r²SCAN gives hafnium zirconium antimonide (Hf3Zr2Sb2) in C2/m, no. 12 a shortest Hf–Sb bond length of 2.87 Å and a shortest Zr–Sb bond length of 3.02 Å. r²SCAN predicts that Y4Mg3Ru intermetallic in P4/mmm, no. 123 has a shortest Y–Ru bond length of 2.97 Å and a shortest Y–Mg bond length of 3.30 Å. r²SCAN predicts that HfTa3Nb intermetallic in Cmcm, no. 63 has a shortest Ta–Nb bond length of 2.84 Å, a shortest Hf–Ta bond length of 2.91 Å and a first-neighbor distance r(Ta–Ta) of 2.91 Å. r²SCAN gives MnCoCuZn in F-43m a shortest Co–Zn bond length of 2.52 Å, a shortest Mn–Co bond length of 2.52 Å and a shortest Mn–Cu bond length of 2.52 Å. r²SCAN predicts that calcium nickel carbide (Ca4Ni13C4) in Cmmm, no. 65 has a first-neighbor distance r(C–C) of 1.34 Å, a shortest Ni–C bond length of 1.87 Å, a first-neighbor distance r(Ni–Ni) of 2.39 Å, a shortest Ca–C bond length of 2.69 Å and a shortest Ca–Ni bond length of 2.70 Å. r²SCAN predicts that Sr2Pt3Ga4Al intermetallic in P-4m2, no. 115 has a shortest Pt–Ga bond length of 2.55 Å, a shortest Ga–Al bond length of 2.61 Å and a shortest Sr–Ga bond length of 3.28 Å. r²SCAN predicts that La3CoAg intermetallic in C2/m, no. 12 has a shortest La–Co bond length of 2.57 Å and a first-neighbor distance r(Ag–Ag) of 2.83 Å. r²SCAN predicts that Mg5InAl2 in I4/mcm has a first-neighbor distance r(Al–Al) of 2.61 Å, a shortest Mg–Al bond length of 2.84 Å and a shortest Mg–In bond length of 3.01 Å.